{"formula": "Cl2F4K2Ta", "sg": "P4/mmm", "xc": "PBE", "remark": "doubtful", "density of states within about 0.2 eV of the Fermi energy [states/eV per atom]": 0.679}
{"formula": "CoO4Tl6", "sg": "P4_2/nmc", "xc": "PBE+U", "V/N [Å^3/atom]": 27}